| compound | symmetry | theory | result |
|---|---|---|---|
| CoSrAsO₆ | No. 149 | r2SCAN+U | K/μ 2.14; speed of sound (longitudinal) 6.30 km s⁻¹; transverse sound velocity 3.38 km s⁻¹; Debye-averaged speed of sound 3.78 km s⁻¹; Debye temperature 486 K; κ_L,min 1.4 W/(m·K) |
| RuMnLaC₂ | No. 119 | r2SCAN meta-GGA | CIELAB lightness L* 76; CIELAB a* 0.00; color parameter b* 4; chroma (C*_ab) 4 |